Simulation summary

At the r²SCAN level, Sn<sub>2</sub>Co<sub>4</sub>YGe<sub>4</sub> (I-42m, no. 121) shows an Y 4d partial density of states at the Fermi level per eV per Y atom of 0.27, a Co 3d partial density of states at the Fermi level per eV per Co atom of 0.59, a Sn 5s partial density of states at the Fermi level per eV per Sn atom of 0.013, a Sn 5p partial density of states at the Fermi level per eV per Sn atom of 0.21, a Ge 4s partial density of states at the Fermi level per eV per Ge atom of 0.032 and a Ge 4p partial density of states at the Fermi level per eV per Ge atom of 0.15.